First-principles data

formula	symmetry	method	remark	electron effective mass [mₑ]
KBaAs (potassium barium arsenide)	F-43m, cubic	WC	-	0.22
ordered Cs1.5K0.5S	P-4m2, tetragonal	r2SCAN	-	0.37
Be2Si2PAs3	C2, monoclinic	r²SCAN+D4	-	0.38
Cd2SbAsS4Br2	Cm	LDA	doubtful	0.35